CrMg<sub>5</sub>As<sub>4</sub> (space group P3m1) by r²SCAN+rVV10 → density ρ 3.89 g/cm³, energy relative to competing phases 65 meV per atom, cohesive energy (E<sub>coh</sub>) 3.15 eV/atom, electronic DOS g(E<sub>F</sub>) 0.14 per eV per atom
Mn<sub>2</sub>MoC (space group C222<sub>1</sub>) by DFT-r2SCAN → density ρ 7.52 g/cm³, energy relative to competing phases 70 meV per atom, cohesive energy (E<sub>coh</sub>) 4.95 eV/atom, electronic DOS g(E<sub>F</sub>) 0.45 per eV per atom
Cr<sub>4</sub>ScTmSi<sub>4</sub> (space group P4/mmm) by DFT-r2SCAN → density ρ 5.52 g/cm³, energy relative to competing phases -33 meV per atom, electronic DOS g(E<sub>F</sub>) 0.43 per eV per atom
SnGaCa<sub>2</sub>N<sub>3</sub> (space group Cmc2<sub>1</sub>) by DFT-r2SCAN → density ρ 4.98 g/cm³, energy relative to competing phases 82 meV per atom, cohesive energy (E<sub>coh</sub>) 4.21 eV/atom
V<sub>2</sub>TiO<sub>4</sub> (space group Pnma) by r²SCAN+U → density ρ 4.41 g/cm³, energy relative to competing phases 69 meV per atom
CuPt<sub>4</sub>Sb<sub>3</sub> (space group P4/mmm) by r²SCAN+rVV10 → density ρ 11.59 g/cm³, energy relative to competing phases 220 meV per atom, cohesive energy (E<sub>coh</sub>) 4.77 eV/atom, electronic DOS g(E<sub>F</sub>) 0.74 per eV per atom
Cr<sub>5</sub>B<sub>4</sub> (space group P4/m) by DFT-r2SCAN → density ρ 5.93 g/cm³, energy relative to competing phases 237 meV per atom, cohesive energy (E<sub>coh</sub>) 4.83 eV/atom, electronic DOS g(E<sub>F</sub>) 0.43 per eV per atom
In<sub>4</sub>NaAs<sub>3</sub> (space group P-3m1) by r²SCAN+rVV10 → density ρ 5.30 g/cm³, energy relative to competing phases 67 meV per atom, cohesive energy (E<sub>coh</sub>) 2.90 eV/atom, electronic DOS g(E<sub>F</sub>) 0.12 per eV per atom
VOSe (space group C2/m) by HSE06+D3 → density ρ 5.11 g/cm³
MoTiCrAuO<sub>6</sub> (space group Pmn2<sub>1</sub>) by r²SCAN+U → density ρ 6.06 g/cm³, energy relative to competing phases 147 meV per atom, electronic DOS g(E<sub>F</sub>) 0.02 per eV per atom
Cu<sub>2</sub>SrF<sub>6</sub> (space group C2/c) by DFT-r2SCAN → density ρ 4.33 g/cm³, energy relative to competing phases 31 meV per atom, cohesive energy (E<sub>coh</sub>) 4.27 eV/atom
Mo<sub>2</sub>SrO<sub>7</sub> (space group Pa-3) by DFT-r2SCAN → density ρ 2.61 g/cm³, energy relative to competing phases 72 meV per atom, cohesive energy (E<sub>coh</sub>) 5.71 eV/atom
Li<sub>4</sub>Co<sub>2</sub>PO<sub>4</sub>F<sub>5</sub> (space group Cmc2<sub>1</sub>) by r²SCAN+U → density ρ 3.36 g/cm³, energy relative to competing phases 69 meV per atom
Sr3ZrSe5 (space group C2/c) by DFT-r2SCAN → density ρ 4.48 g/cm³, energy relative to competing phases 115 meV per atom, cohesive energy (E<sub>coh</sub>) 4.63 eV/atom
Mn2NiCu (space group I4/mmm) by DFT-r2SCAN → density ρ 7.86 g/cm³, energy relative to competing phases 50 meV per atom, cohesive energy (E<sub>coh</sub>) 3.89 eV/atom, electronic DOS g(E<sub>F</sub>) 0.38 per eV per atom
rock-salt CoO (space group Fm-3m) by DFT-r2SCAN → density ρ 6.58 g/cm³, energy relative to competing phases 120 meV per atom, cohesive energy (E<sub>coh</sub>) 4.86 eV/atom; vs measured: density 6.46 g/cm³, cohesive energy 911.8 kJ/mol (298 K)